Simulation summary

crystal & symmetry & case & theory & remark & highest optical phonon frequency at Γ [cm⁻¹] \\
\hline
Al2CO & R-3m & +0.75% biaxial strain in the (10-10) plane & PBEsol & without LO-TO splitting & 746 \\
cubic ScPt₂Pb & Fm3̄m & in the unit cell of ScCo₂Pb & r2SCAN & without LO-TO splitting & 262 \\